DFT results

[GW (G0W0 from PBE)] Li2HgSiS3Se (space group Cm): computed energy gap = 2.73 eV
[BLYP] ordered Mg0.5Cd0.25Zn0.25O (space group P-4m2), +1% uniaxial strain along [001]: computed energy gap = 1.39 eV